A surface N atom (bonded to 2 H and Si, and to Hf of the adsorbate; donating an H bond to N; level with the adsorbate-free surface's top heavy atom) beside the adsorbed product of the step N-H* + Hf(NMe2)4 → N-Hf(NMe2)3* + HNMe2 on NH2- and NH-covered beta-phase Si3N4(10-10) (4.5 and 4.5 per nm², respectively) (adsorbed at a surface density of 0.76 × 10¹⁴ per cm²) was studied in HSE06 ΔSCF on r2SCAN+rVV10 geometries (remark: its lab check passed, but had no case like this; the product may have lower forms), where its N 1s XPS binding energy referred to the vacuum level of the surface before adsorption and calibrated to a single measured peak equals 402.69 eV and its N 1s BE shift from the substrate signal equals 1.29 eV.
An N atom (in C10H31N5Ta; bonded to 2 C and Ta; one of 4 alike) of reacted Ta(NMe2)5 (turned into C10H31N5Ta (with H from the slab, on O)) on α-cristobalite SiO2(101) surface with 4.9 single silanol groups per nm² (adsorbed at a surface density of 0.61 × 10¹⁴ per cm²) was studied in PBEsol ΔSCF on r2SCAN+rVV10 geometries (remark: its lab check passed, but had no case like this; other products may be lower), where its N 1s XPS binding energy referred to the vacuum level of the surface before adsorption and calibrated to a single measured peak equals 403.36 eV.